CsK2P (space group Fm-3m) | r²SCAN | density 3.01 g/cc | decomposition energy ΔE_d (compound minus competing phases) 18 meV per atom | cohesive energy of the solid 1.76 eV/atom
CaCeV2O8 (space group #119) | r²SCAN | volume 13.7 Å³/atom
RbTmO2 (space group #166) | PBE (remark: 4f moments left out) | net spin moment 0.00 μ_B/atom
LiPaO3 (space group I41/amd) | PBE | calculated bandgap 2.64 eV
K2CdSiS4 (space group #121) | HSEsol | volume 23.4 Å³/atom
MgHf2O5 (space group #12) | HSE06 | calculated bandgap 5.60 eV
Th2SnN2Br (space group #139) | r²SCAN | compression modulus 65 GPa
KMnF4 (space group P21/c) | r²SCAN+U | volume 14.8 Å³/atom
ZrCoB4 (space group #65) | r²SCAN | volume 8.7 Å³/atom
SrCa2MoO6 (space group #2) | r²SCANh | volume 14.4 Å³/atom
Rb2SiP2 (space group #72) | HSEsol | E_form -0.54 eV/atom
MnVO3(SO4) (space group #4) | r²SCAN+U+rVV10 | E_form -1.86 eV/atom
Sr2VWO6 (space group #87) | r²SCAN+U | density 6.82 g/cc | decomposition energy ΔE_d (compound minus competing phases) -18 meV per atom
AsPS4 (space group Cc) | r²SCAN | net spin moment 0.00 μ_B/atom
KInBr3 (space group P-3) | HSE06 | calculated smallest direct gap 3.38 eV
Y2Th5O13 (space group #1) | r²SCAN | volume 15.0 Å³/atom